DFT results

According to r²SCAN, from the optical spectrum, Hg2TeF5 (space group Cm) (wavelength: 633, thickness: 10) has a free-carrier plasma frequency ω_p of 1.88 eV.